Relaxed structures from a DFT study of these cases:
- (1-ethyl-1,4-cyclohexadiene)(ethylbenzene)ruthenium adsorbed on a full inhibitor layer of pyridine (bound by pyridine → C5H4N* + ½ H2; 4.7 per nm²) on bare Cu(111)
- the reaction [C5H4N]* + Ru(PhEt)(Et-chd) → [C5H4N]Ru(PhEt)* + Et-chd (Ru(PhEt)(Et-chd) = (1-ethyl-1,4-cyclohexadiene)(ethylbenzene)ruthenium) at a full inhibitor layer of pyridine (bound by pyridine → C5H4N* + ½ H2; 4.7 per nm²) on bare Cu(111)
- the reaction Ru(PhEt)(Et-chd) → Ru(PhEt)* + Et-chd* (Ru(PhEt)(Et-chd) = (1-ethyl-1,4-cyclohexadiene)(ethylbenzene)ruthenium) at a full inhibitor layer of pyridine (bound by pyridine → C5H4N* + ½ H2; 4.7 per nm²) on bare Cu(111)
- (1-ethyl-1,4-cyclohexadiene)(ethylbenzene)ruthenium adsorbed on a full inhibitor layer of pyridine (bound by pyridine → C5H4N* + ½ H2; 4.7 per nm²), less one molecule per cell, on bare Cu(111)
- the reaction [C5H4N]* + Ru(PhEt)(Et-chd) → [C5H4N]Ru(PhEt)* + Et-chd (Ru(PhEt)(Et-chd) = (1-ethyl-1,4-cyclohexadiene)(ethylbenzene)ruthenium) at a full inhibitor layer of pyridine (bound by pyridine → C5H4N* + ½ H2; 4.7 per nm²), less one molecule per cell, on bare Cu(111)
- the reaction Ru(PhEt)(Et-chd) → Ru(PhEt)* + Et-chd* (Ru(PhEt)(Et-chd) = (1-ethyl-1,4-cyclohexadiene)(ethylbenzene)ruthenium) at a full inhibitor layer of pyridine (bound by pyridine → C5H4N* + ½ H2; 4.7 per nm²), less one molecule per cell, on bare Cu(111)

They can include metastable forms and reference structures, such as a clean host or a free molecule. Learned potentials proposed many of the starting structures, and made any amorphous part.

A slab (C51Cu108H50N7Ru), relaxed in r2SCAN+rVV10 with the first 54 atoms held:
217
Lattice="13.0813 0 0 -6.5407 11.3288 0 0 0 32.5" pbc="T T F"
Cu 2.907 0 6
Cu 7.267 0 6
Cu 11.628 0 6
Cu 0.727 1.259 6
Cu 5.087 1.259 6
Cu 9.448 1.259 6
Cu -1.454 2.518 6
Cu 2.907 2.518 6
Cu 7.267 2.518 6
Cu 0.727 3.776 6
Cu 5.087 3.776 6
Cu 9.448 3.776 6
Cu -1.454 5.035 6
Cu 2.907 5.035 6
Cu 7.267 5.035 6
Cu -3.634 6.294 6
Cu 0.727 6.294 6
Cu 5.087 6.294 6
Cu -1.454 7.553 6
Cu 2.907 7.553 6
Cu 7.267 7.553 6
Cu -3.634 8.811 6
Cu 0.727 8.811 6
Cu 5.087 8.811 6
Cu -5.814 10.07 6
Cu -1.453 10.07 6
Cu 2.907 10.07 6
Cu 1.454 0 8.056
Cu 5.814 0 8.056
Cu 10.174 0 8.056
Cu -0.727 1.259 8.056
Cu 3.634 1.259 8.056
Cu 7.994 1.259 8.056
Cu 1.454 2.518 8.056
Cu 5.814 2.518 8.056
Cu 10.174 2.518 8.056
Cu -0.727 3.776 8.056
Cu 3.634 3.776 8.056
Cu 7.994 3.776 8.056
Cu -2.907 5.035 8.056
Cu 1.454 5.035 8.056
Cu 5.814 5.035 8.056
Cu -0.727 6.294 8.056
Cu 3.634 6.294 8.056
Cu 7.994 6.294 8.056
Cu -2.907 7.553 8.056
Cu 1.454 7.553 8.056
Cu 5.814 7.553 8.056
Cu -5.087 8.811 8.056
Cu -0.727 8.811 8.056
Cu 3.634 8.811 8.056
Cu -2.907 10.07 8.056
Cu 1.454 10.07 8.056
Cu 5.814 10.07 8.056
Cu 2.175 1.25 10.05
Cu 0.003 0.021 10.102
Cu 8.705 0.006 10.138
Cu 6.545 1.238 10.053
Cu 10.898 1.24 10.138
Cu 8.741 2.497 10.107
Cu 2.186 3.765 10.136
Cu 6.522 3.776 10.136
Cu 10.898 3.769 10.055
Cu 0.002 5.011 10.101
Cu 4.359 5.001 10.093
Cu 8.714 5.005 10.14
Cu -2.215 6.301 10.094
Cu 2.158 6.278 10.075
Cu 8.698 7.527 10.05
Cu -0.013 7.56 10.093
Cu 4.377 7.554 10.095
Cu -2.178 8.788 10.117
Cu 2.16 8.807 10.078
Cu 6.533 8.789 10.144
Cu -4.396 10.053 10.075
Cu 4.386 10.061 10.107
Cu -2.166 11.311 10.09
Cu -0.003 2.513 10.162
Cu 4.368 2.494 10.153
Cu 6.522 6.263 10.155
Cu -0.015 10.05 10.153
Cu 7.292 2.478 12.045
Cu 2.891 7.565 12.041
Cu -3.643 11.274 12.035
Cu 2.935 2.411 12.136
Cu -1.484 5.067 12.05
Cu 2.887 5.105 12.13
Cu 0.689 6.317 12.108
Cu -3.698 8.801 12.055
Cu 2.935 10.044 12.074
Cu -5.807 10.107 12.146
Cu 11.691 0.043 12.164
Cu 9.402 1.137 12.218
Cu 5.15 1.211 12.157
Cu 0.803 1.282 12.206
Cu -1.457 2.585 12.159
Cu 9.515 3.762 12.179
Cu 0.7 3.889 12.224
Cu 7.264 4.9 12.22
Cu 5.032 6.264 12.156
Cu 9.415 6.332 12.155
Cu -1.488 7.493 12.195
Cu 7.277 7.533 12.172
Cu 5.075 8.729 12.217
Cu 0.811 8.841 12.187
Cu -1.564 9.955 12.183
Cu 0.689 11.327 12.21
Cu 5.085 3.669 12.251
C 6.043 0.332 13.848
C 1.834 2.144 13.827
C 10.451 2.869 13.83
C 4.021 5.54 13.792
C 8.077 6.811 13.846
C 5.666 10.706 13.921
C -0.655 7.459 13.953
N 9.752 1.717 14.087
N 1.218 3.346 14.07
N 4.616 4.341 14.1
N 7.739 5.499 14.073
N 0.447 8.26 14.059
N 5.518 9.354 14.066
N -1.335 10.596 14.053
H 3.079 7.283 14.612
H -1.53 4.463 14.73
H 2.813 0.472 14.751
H 7.1 1.911 14.83
H -4.35 8.626 14.776
C 2.326 1.423 14.929
C 10.965 3.577 14.927
C 3.557 6.34 14.853
C 8.493 7.58 14.946
C 6.442 1.063 14.978
H -0.472 1.206 14.973
C 12.509 0.132 15.065
H -2.095 6.336 15.08
C -1.19 6.926 15.138
C 1.007 8.532 15.242
C 5.703 8.754 15.246
H 1.866 9.199 15.214
C 9.57 1.273 15.328
C 1.09 3.828 15.307
C 7.851 4.953 15.285
H 5.612 7.676 15.254
H -2.424 9.397 15.315
C -1.77 10.261 15.265
H 9.039 0.331 15.429
H 7.616 3.897 15.361
C 4.771 3.964 15.37
H 0.628 4.807 15.397
H 5.215 2.991 15.526
C 6.004 0.718 16.248
C 2.171 1.905 16.22
C 10.742 3.147 16.227
C 3.742 5.962 16.173
C 8.562 7.031 16.218
C 6.132 10.849 16.297
C 10.026 1.974 16.438
C 1.535 3.126 16.418
C 4.375 4.753 16.439
C 8.25 5.686 16.394
C -0.602 7.185 16.366
C 0.525 8.003 16.429
C 6.011 9.467 16.392
C -1.392 10.96 16.403
H 3.399 6.604 16.979
H 2.549 1.335 17.064
H 6.32 1.296 17.111
H -1.949 3.714 17.068
H -4.219 7.642 17.064
H 12.898 0.117 17.176
H -1.032 6.758 17.269
H 6.143 8.945 17.333
H 3 9.291 17.296
H 9.839 1.588 17.432
H 1.406 3.548 17.408
H 8.314 5.205 17.363
H 0.999 8.254 17.371
H -1.752 10.652 17.378
H 4.545 4.407 17.452
H 3.88 10.778 17.609
H 1.002 10.675 17.883
C 3.173 10.061 18.05
H 7.766 2.544 18.26
C 1.873 10.668 18.531
H 0.994 6.234 18.643
H 2.83 4.707 19.114
H -0.636 7.945 19.138
C 7.687 2.59 19.349
H 4.172 8.495 19.344
C 3.639 9.44 19.349
H 3.4 6.344 19.453
H 6.436 0.837 19.561
H 10.557 0.99 19.616
H 6.902 3.308 19.605
C 8.474 0.207 19.655
H 8.635 2.983 19.726
C 1.264 6.071 19.691
C 2.7 5.569 19.769
C 7.391 1.21 19.947
H 0.589 5.285 20.055
C -0.096 8.168 20.052
C 9.857 0.416 20.252
Ru 1.719 9.493 20.337
H -1.209 9.992 20.418
C 0.962 7.333 20.458
C 3.708 10.299 20.473
H 2.973 5.256 20.779
C -0.427 9.339 20.784
H 7.273 1.316 21.031
H 9.775 0.943 21.206
H 4.287 10.021 21.347
C 1.684 7.71 21.632
H 2.543 7.129 21.941
C 0.22 9.63 22.017
C 1.274 8.806 22.439
H -0.071 10.497 22.597
H 1.816 9.036 23.348

A slab (C51Cu108H50N7Ru), relaxed in r2SCAN+rVV10 with the first 54 atoms held:
217
Lattice="13.0813 0 0 -6.5407 11.3288 0 0 0 32.5" pbc="T T F"
Cu 2.907 0 6
Cu 7.267 0 6
Cu 11.628 0 6
Cu 0.727 1.259 6
Cu 5.087 1.259 6
Cu 9.448 1.259 6
Cu -1.454 2.518 6
Cu 2.907 2.518 6
Cu 7.267 2.518 6
Cu 0.727 3.776 6
Cu 5.087 3.776 6
Cu 9.448 3.776 6
Cu -1.454 5.035 6
Cu 2.907 5.035 6
Cu 7.267 5.035 6
Cu -3.634 6.294 6
Cu 0.727 6.294 6
Cu 5.087 6.294 6
Cu -1.454 7.553 6
Cu 2.907 7.553 6
Cu 7.267 7.553 6
Cu -3.634 8.811 6
Cu 0.727 8.811 6
Cu 5.087 8.811 6
Cu -5.814 10.07 6
Cu -1.453 10.07 6
Cu 2.907 10.07 6
Cu 1.454 0 8.056
Cu 5.814 0 8.056
Cu 10.174 0 8.056
Cu -0.727 1.259 8.056
Cu 3.634 1.259 8.056
Cu 7.994 1.259 8.056
Cu 1.454 2.518 8.056
Cu 5.814 2.518 8.056
Cu 10.174 2.518 8.056
Cu -0.727 3.776 8.056
Cu 3.634 3.776 8.056
Cu 7.994 3.776 8.056
Cu -2.907 5.035 8.056
Cu 1.454 5.035 8.056
Cu 5.814 5.035 8.056
Cu -0.727 6.294 8.056
Cu 3.634 6.294 8.056
Cu 7.994 6.294 8.056
Cu -2.907 7.553 8.056
Cu 1.454 7.553 8.056
Cu 5.814 7.553 8.056
Cu -5.087 8.811 8.056
Cu -0.727 8.811 8.056
Cu 3.634 8.811 8.056
Cu -2.907 10.07 8.056
Cu 1.454 10.07 8.056
Cu 5.814 10.07 8.056
Cu 2.175 1.249 10.05
Cu 0.003 0.02 10.102
Cu 8.706 0.005 10.136
Cu 6.545 1.237 10.053
Cu 10.9 1.239 10.139
Cu 8.742 2.496 10.106
Cu 2.185 3.764 10.138
Cu 6.522 3.775 10.136
Cu 10.898 3.768 10.056
Cu 0.002 5.01 10.101
Cu 4.359 5 10.093
Cu 8.713 5.004 10.141
Cu -2.216 6.3 10.095
Cu 2.159 6.277 10.075
Cu 8.698 7.526 10.05
Cu -0.013 7.559 10.093
Cu 4.377 7.554 10.094
Cu -2.178 8.788 10.118
Cu 2.16 8.806 10.078
Cu 6.534 8.788 10.144
Cu -4.396 10.053 10.075
Cu 4.387 10.06 10.107
Cu -2.165 11.31 10.091
Cu -0.003 2.513 10.163
Cu 4.368 2.492 10.152
Cu 6.522 6.263 10.155
Cu -0.015 10.049 10.154
Cu 7.293 2.476 12.044
Cu 2.891 7.562 12.042
Cu -3.642 11.274 12.036
Cu 2.936 2.409 12.136
Cu -1.484 5.066 12.051
Cu 2.887 5.103 12.132
Cu 0.69 6.314 12.106
Cu -3.697 8.802 12.054
Cu 2.936 10.04 12.073
Cu -5.806 10.106 12.148
Cu 11.692 0.039 12.167
Cu 9.405 1.132 12.213
Cu 5.152 1.21 12.158
Cu 0.802 1.282 12.204
Cu -1.457 2.584 12.162
Cu 5.083 3.667 12.246
Cu 9.514 3.76 12.181
Cu 0.699 3.888 12.226
Cu 7.26 4.898 12.22
Cu 5.032 6.263 12.157
Cu 9.414 6.332 12.158
Cu -1.49 7.493 12.192
Cu 7.281 7.53 12.173
Cu 5.076 8.726 12.215
Cu 0.81 8.839 12.187
Cu -1.563 9.957 12.188
Cu 0.692 11.325 12.207
C 6.055 0.335 13.85
C 1.846 2.149 13.828
C 10.432 2.87 13.831
C 4.038 5.548 13.796
C 8.094 6.794 13.843
C 5.678 10.694 13.92
C -0.664 7.461 13.952
N 9.757 1.703 14.081
N 1.213 3.342 14.073
N 4.609 4.334 14.092
N 7.725 5.492 14.077
N 0.442 8.257 14.056
N 5.529 9.341 14.063
N -1.328 10.605 14.059
H 3.112 7.293 14.63
H -1.576 4.476 14.743
H 2.832 0.48 14.751
H 7.135 1.903 14.826
H -4.3 8.601 14.767
C 2.33 1.424 14.931
C 10.94 3.576 14.933
C 3.572 6.338 14.862
C 8.518 7.562 14.941
C 6.471 1.061 14.978
H -0.454 1.19 14.975
C 12.531 0.115 15.064
H -2.104 6.343 15.081
C -1.197 6.928 15.138
H 5.64 7.658 15.244
C 1.007 8.525 15.238
C 5.733 8.736 15.238
H 1.866 9.19 15.208
C 9.597 1.238 15.318
C 1.06 3.81 15.312
C 7.814 4.953 15.292
H -2.417 9.414 15.329
C -1.757 10.272 15.274
H 9.088 0.283 15.41
C 4.734 3.931 15.357
H 7.55 3.904 15.375
H 0.586 4.782 15.405
H 5.157 2.947 15.503
C 2.151 1.891 16.224
C 10.737 3.125 16.23
C 3.729 5.935 16.179
C 8.567 7.019 16.217
C 6.042 0.716 16.251
C 6.173 10.827 16.291
C 10.05 1.933 16.432
C 1.496 3.102 16.424
C 4.336 4.71 16.433
C 8.223 5.684 16.4
C -0.605 7.183 16.364
C 0.526 7.996 16.425
C 6.058 9.444 16.382
C -1.365 10.967 16.41
H 3.384 6.569 16.992
H 2.523 1.317 17.067
H 6.372 1.288 17.113
H -1.958 3.689 17.074
H -4.204 7.629 17.061
H 12.948 0.092 17.17
H 2.967 9.228 17.198
H -1.034 6.756 17.268
H 6.207 8.919 17.318
H 9.885 1.528 17.423
H 1.344 3.512 17.415
H 4.482 4.342 17.442
H 8.269 5.208 17.372
H 1.003 8.243 17.367
H -1.721 10.66 17.387
H 3.899 10.681 17.522
H 1.031 10.648 17.899
C 3.188 9.971 17.967
H 7.901 2.477 18.323
C 1.925 10.598 18.513
H 1.115 6.179 18.57
H 2.832 4.541 19.129
H -0.59 7.869 19.123
H 4.184 8.338 19.177
C 3.679 9.298 19.23
C 7.872 2.511 19.414
H 3.465 6.135 19.547
H 6.574 0.796 19.647
H 10.697 0.827 19.561
C 1.304 5.976 19.629
C 8.594 0.105 19.655
H 7.125 3.251 19.713
H 8.848 2.866 19.755
C 2.701 5.395 19.794
H 0.564 5.22 19.925
C 7.553 1.133 20.005
C -0.032 8.082 20.027
C 10.002 0.256 20.206
Ru 1.802 9.382 20.291
C 1.02 7.23 20.415
H -1.116 9.919 20.424
C 3.815 10.123 20.374
H 2.881 5.048 20.813
C -0.337 9.252 20.773
H 7.477 1.224 21.094
H 9.97 0.758 21.176
H 4.42 9.803 21.217
C 1.769 7.596 21.575
H 2.628 7.004 21.865
C 0.329 9.525 22
C 1.385 8.693 22.396
H 0.059 10.393 22.587
H 1.947 8.912 23.296

A slab (C51Cu108H50N7Ru), relaxed in r2SCAN+rVV10 with the first 54 atoms held:
217
Lattice="13.0813 0 0 -6.5407 11.3288 0 0 0 32.5" pbc="T T F"
Cu 2.907 0 6
Cu 7.267 0 6
Cu 11.628 0 6
Cu 0.727 1.259 6
Cu 5.087 1.259 6
Cu 9.448 1.259 6
Cu -1.454 2.518 6
Cu 2.907 2.518 6
Cu 7.267 2.518 6
Cu 0.727 3.776 6
Cu 5.087 3.776 6
Cu 9.448 3.776 6
Cu -1.454 5.035 6
Cu 2.907 5.035 6
Cu 7.267 5.035 6
Cu -3.634 6.294 6
Cu 0.727 6.294 6
Cu 5.087 6.294 6
Cu -1.454 7.553 6
Cu 2.907 7.553 6
Cu 7.267 7.553 6
Cu -3.634 8.811 6
Cu 0.727 8.811 6
Cu 5.087 8.811 6
Cu -5.814 10.07 6
Cu -1.453 10.07 6
Cu 2.907 10.07 6
Cu 1.454 0 8.056
Cu 5.814 0 8.056
Cu 10.174 0 8.056
Cu -0.727 1.259 8.056
Cu 3.634 1.259 8.056
Cu 7.994 1.259 8.056
Cu 1.454 2.518 8.056
Cu 5.814 2.518 8.056
Cu 10.174 2.518 8.056
Cu -0.727 3.776 8.056
Cu 3.634 3.776 8.056
Cu 7.994 3.776 8.056
Cu -2.907 5.035 8.056
Cu 1.454 5.035 8.056
Cu 5.814 5.035 8.056
Cu -0.727 6.294 8.056
Cu 3.634 6.294 8.056
Cu 7.994 6.294 8.056
Cu -2.907 7.553 8.056
Cu 1.454 7.553 8.056
Cu 5.814 7.553 8.056
Cu -5.087 8.811 8.056
Cu -0.727 8.811 8.056
Cu 3.634 8.811 8.056
Cu -2.907 10.07 8.056
Cu 1.454 10.07 8.056
Cu 5.814 10.07 8.056
Cu 6.545 1.244 10.047
Cu 2.176 1.251 10.048
Cu 8.694 7.53 10.048
Cu -0.003 0.02 10.098
Cu 10.896 1.227 10.122
Cu 4.368 2.498 10.149
Cu 8.747 2.474 10.101
Cu 2.183 3.77 10.136
Cu 6.527 3.777 10.136
Cu 10.9 3.766 10.05
Cu 0.01 5.02 10.111
Cu 4.36 5.003 10.09
Cu 8.718 4.998 10.14
Cu -2.209 6.305 10.086
Cu 2.154 6.286 10.083
Cu 0.007 7.567 10.09
Cu 4.38 7.564 10.089
Cu -2.173 8.796 10.112
Cu 2.187 8.824 10.086
Cu 6.52 8.797 10.146
Cu -4.395 10.055 10.068
Cu -0.011 10.05 10.142
Cu -2.165 11.315 10.095
Cu 2.158 11.285 10.148
Cu -0.002 2.515 10.163
Cu 6.527 6.263 10.154
Cu 4.341 10.065 10.167
Cu 7.306 2.483 12.04
Cu -1.491 5.062 12.04
Cu 2.906 7.569 12.013
Cu -3.676 8.806 12.05
Cu -3.64 11.279 12.037
Cu 11.723 0.051 12.146
Cu 9.404 1.025 12.143
Cu 2.939 2.435 12.129
Cu -1.463 2.576 12.149
Cu 2.879 5.107 12.131
Cu -3.651 6.333 12.145
Cu 5.031 6.273 12.147
Cu 0.894 8.917 12.139
Cu -5.792 10.099 12.13
Cu 7.171 0.037 12.16
Cu 5.126 1.24 12.171
Cu 0.825 1.29 12.206
Cu 5.096 3.687 12.245
Cu 9.509 3.745 12.177
Cu 0.687 3.893 12.24
Cu 7.266 4.911 12.222
Cu 0.672 6.344 12.16
Cu -1.465 7.514 12.167
Cu 7.294 7.542 12.175
Cu 5.08 8.74 12.207
Cu -1.55 9.967 12.198
C 6.049 0.359 13.848
C 1.907 2.192 13.833
C 10.385 2.781 13.791
C 4.034 5.552 13.784
C 8.132 6.803 13.832
C -0.472 7.444 13.858
C 5.573 10.708 13.913
N 9.747 1.576 13.988
N 0.571 8.325 14.006
N 1.189 3.333 14.092
N 4.641 4.36 14.098
N 7.728 5.512 14.08
N 5.395 9.34 14.068
N -1.3 10.603 14.081
H 3.026 7.264 14.592
H 3.025 0.595 14.736
H -4.121 8.567 14.717
H 7.137 1.937 14.799
H -1.702 4.388 14.785
C 3.519 6.33 14.838
H -0.326 1.177 14.884
C 2.449 1.493 14.928
C 10.845 3.462 14.932
H -1.895 6.251 14.924
C 8.658 7.541 14.907
C 12.642 0.104 14.984
C 6.493 1.082 14.969
C -1.025 6.885 15.026
H 9.083 0.102 15.249
C 9.573 1.071 15.204
H 5.659 7.64 15.206
C 1.065 8.613 15.215
C 5.786 8.716 15.183
H 1.884 9.328 15.223
C 0.994 3.765 15.34
C 7.861 4.964 15.287
C -1.68 10.259 15.308
H 7.56 3.926 15.38
C 4.763 3.971 15.368
H 0.447 4.696 15.445
H -2.314 9.382 15.383
H 5.223 3.005 15.527
C 2.252 1.94 16.226
C 10.629 2.964 16.207
C 3.646 5.927 16.158
C 8.774 6.983 16.172
C 6.563 10.798 16.158
C 6.115 0.722 16.255
C -0.513 7.177 16.278
C 6.394 9.384 16.25
C 9.976 1.742 16.351
C 1.493 3.087 16.443
C 4.299 4.729 16.432
C 8.372 5.665 16.371
C 0.567 8.051 16.38
C -1.267 10.957 16.436
H 0.691 0.002 16.826
H 3.287 9.031 16.873
H 3.222 6.527 16.958
H -3.895 7.564 16.993
H 6.869 8.8 17.031
H 6.464 1.298 17.109
H 2.699 1.405 17.06
H 10.971 3.517 17.078
H -0.958 6.744 17.17
H 9.794 1.305 17.322
H 8.465 5.178 17.334
H 0.989 8.314 17.341
H 1.324 3.479 17.439
H 4.414 4.361 17.445
Cu 4.963 10.446 17.376
H -1.586 10.637 17.421
H 1.88 11.033 17.545
C 3.252 9.375 17.91
H 11.801 1.613 18.303
C 2.293 10.378 18.303
H 4.494 7.772 18.723
H 0.691 0.21 18.897
H 9.448 2.4 19.011
C 3.749 8.524 18.964
C 11.855 1.13 19.274
C 1.807 10.467 19.613
C 0.09 0.543 19.743
H -1.963 4.14 19.719
Ru 4.101 10.664 19.743
H 1.078 11.23 19.86
C 9.8 2.445 20.046
H 9.477 4.595 20.194
H 0.706 1.241 20.334
C 10.892 1.438 20.274
C 3.327 8.655 20.303
C 10.275 3.868 20.357
C 6.102 10.696 20.533
C 2.341 9.64 20.633
H 6.648 9.758 20.555
H 8.941 2.202 20.681
H 3.808 6.699 20.957
C 3.911 7.72 21.339
H 10.602 3.955 21.396
H 4.989 7.904 21.404
C 5.163 11.018 21.545
H 1.979 9.732 21.647
C 11.326 1.145 21.7
H -0.946 1.794 22.077
H 10.475 1.252 22.378
H 4.962 10.318 22.35
H 2.225 7.568 22.699
C 3.292 7.798 22.726
H 3.41 8.788 23.171
H 3.77 7.079 23.392

A slab (C46Cu108H46N6Ru), relaxed in r2SCAN+rVV10 with the first 54 atoms held:
207
Lattice="13.0813 0 0 -6.5407 11.3288 0 0 0 30" pbc="T T F"
Cu 2.907 0 6
Cu 7.267 0 6
Cu 11.628 0 6
Cu 0.727 1.259 6
Cu 5.087 1.259 6
Cu 9.448 1.259 6
Cu -1.454 2.518 6
Cu 2.907 2.518 6
Cu 7.267 2.518 6
Cu 0.727 3.776 6
Cu 5.087 3.776 6
Cu 9.448 3.776 6
Cu -1.454 5.035 6
Cu 2.907 5.035 6
Cu 7.267 5.035 6
Cu -3.634 6.294 6
Cu 0.727 6.294 6
Cu 5.087 6.294 6
Cu -1.454 7.553 6
Cu 2.907 7.553 6
Cu 7.267 7.553 6
Cu -3.634 8.811 6
Cu 0.727 8.811 6
Cu 5.087 8.811 6
Cu -5.814 10.07 6
Cu -1.453 10.07 6
Cu 2.907 10.07 6
Cu 1.454 0 8.056
Cu 5.814 0 8.056
Cu 10.174 0 8.056
Cu -0.727 1.259 8.056
Cu 3.634 1.259 8.056
Cu 7.994 1.259 8.056
Cu 1.454 2.518 8.056
Cu 5.814 2.518 8.056
Cu 10.174 2.518 8.056
Cu -0.727 3.776 8.056
Cu 3.634 3.776 8.056
Cu 7.994 3.776 8.056
Cu -2.907 5.035 8.056
Cu 1.454 5.035 8.056
Cu 5.814 5.035 8.056
Cu -0.727 6.294 8.056
Cu 3.634 6.294 8.056
Cu 7.994 6.294 8.056
Cu -2.907 7.553 8.056
Cu 1.454 7.553 8.056
Cu 5.814 7.553 8.056
Cu -5.087 8.811 8.056
Cu -0.727 8.811 8.056
Cu 3.634 8.811 8.056
Cu -2.907 10.07 8.056
Cu 1.454 10.07 8.056
Cu 5.814 10.07 8.056
Cu 8.695 7.53 10.045
Cu -0.004 0.017 10.1
Cu 8.719 0.011 10.142
Cu 2.172 1.248 10.05
Cu 6.55 1.242 10.055
Cu 4.365 2.483 10.146
Cu 8.748 2.503 10.103
Cu -2.178 3.774 10.06
Cu 6.523 3.775 10.132
Cu 0.011 5.003 10.114
Cu 4.356 5 10.097
Cu 8.704 5.02 10.142
Cu -2.221 6.285 10.091
Cu 2.173 6.274 10.074
Cu -0.01 7.542 10.065
Cu 4.363 7.551 10.117
Cu -2.181 8.806 10.093
Cu 2.176 8.806 10.07
Cu 6.521 8.79 10.138
Cu -4.4 10.053 10.075
Cu -0.017 10.063 10.114
Cu 4.374 10.064 10.125
Cu -2.164 11.313 10.098
Cu 10.906 1.25 10.15
Cu -0.005 2.514 10.171
Cu 2.183 3.763 10.152
Cu 6.511 6.269 10.159
Cu 7.305 2.476 12.041
Cu -3.632 11.267 12.039
Cu 2.933 2.392 12.141
Cu 9.503 3.799 12.148
Cu -1.466 5.105 12.084
Cu 2.875 5.11 12.144
Cu 0.694 6.338 12.12
Cu -1.452 7.522 12.107
Cu 2.84 7.578 12.094
Cu -3.676 8.812 12.051
Cu 0.722 8.785 12.106
Cu 2.88 10.018 12.109
Cu -5.806 10.094 12.137
Cu 11.683 0.034 12.178
Cu 9.423 1.139 12.231
Cu 5.167 1.191 12.171
Cu 0.79 1.26 12.189
Cu -1.463 2.617 12.181
Cu 5.083 3.649 12.208
Cu 7.242 4.916 12.219
Cu 5.008 6.264 12.178
Cu -3.629 6.367 12.178
Cu 7.297 7.538 12.159
Cu 5.068 8.722 12.218
Cu -1.528 9.926 12.197
Cu 0.71 11.302 12.185
Cu 0.696 3.892 12.257
C 6.027 0.34 13.834
C 1.837 2.064 13.822
C 10.339 3.038 13.834
C 4.058 5.492 13.817
C 8.188 6.787 13.821
C 5.617 10.683 13.941
N 4.567 4.236 14.04
N 9.787 1.804 14.072
N 1.179 3.241 14.082
N 7.671 5.54 14.072
N 5.506 9.325 14.067
N -1.21 10.509 14.057
H 2.814 0.371 14.721
H -4.093 8.56 14.728
H 7.095 1.93 14.791
H -1.946 4.802 14.764
H 3.152 7.196 14.76
C 2.288 1.301 14.914
C 10.707 3.819 14.944
C 3.588 6.216 14.929
C 8.608 7.561 14.918
C 6.534 1.016 14.956
H -0.589 1.179 15.024
C 12.404 0.102 15.102
H 5.619 7.632 15.233
C 5.672 8.714 15.243
C 9.622 1.338 15.309
H 4.958 2.688 15.335
C 0.962 3.655 15.332
C 4.604 3.708 15.265
C 7.599 5.057 15.311
H -1.955 9.092 15.346
C -1.403 10.027 15.281
H 9.215 0.334 15.388
H 7.212 4.05 15.413
H 0.463 4.612 15.441
H -0.065 7.91 16.016
C 6.341 0.521 16.237
C 2.047 1.717 16.215
C 10.494 3.357 16.235
C 3.698 5.699 16.211
C 8.499 7.075 16.212
H 1.747 9.371 16.181
C 5.98 10.809 16.336
C 9.945 2.094 16.428
C 1.366 2.91 16.432
C 4.213 4.42 16.385
C 7.993 5.796 16.418
C 5.897 9.423 16.412
C -0.908 10.665 16.41
H 3.183 8.556 16.758
H -1.44 6.031 16.881
C 0.241 7.396 16.92
H 6.751 1.049 17.094
H 2.391 1.118 17.052
H 10.749 3.974 17.09
H 3.364 6.27 17.068
H -4.283 7.69 17.055
C 2.22 8.967 17.082
H 12.691 0.073 17.23
H 6.014 8.892 17.35
H 9.777 1.696 17.421
H 1.176 3.286 17.43
H 4.281 3.964 17.366
H 7.902 5.372 17.411
C -0.529 6.304 17.402
H -1.039 10.206 17.381
C 1.378 7.839 17.612
H 3.202 10.791 17.675
C 2.481 10.083 18.085
H -2.809 8.859 18.343
H 1.556 10.612 18.322
C -0.066 5.521 18.495
H -3.281 6.321 18.561
H -0.617 4.645 18.817
C 1.737 7.141 18.809
H 2.893 9.7 19.02
Ru -0.37 7.654 19.142
C 1.078 5.939 19.192
C -2.228 8.747 19.256
H -1.504 10.789 19.262
H 2.585 7.482 19.392
C -3.272 6.446 19.648
H 7.984 7.62 19.694
H 7.715 5.886 19.918
C -2.33 7.555 20.025
C -1.675 9.969 19.962
H 1.421 5.39 20.061
H -2.91 5.501 20.069
C 8.388 6.714 20.15
C -0.364 9.382 20.441
H 0.532 9.992 20.475
H -2.319 10.363 20.767
H 8.379 6.857 21.233
C -0.462 8.198 21.212
C -1.854 7.662 21.464
H 0.367 7.874 21.834
H -1.807 6.666 21.913
H -2.483 8.291 22.118
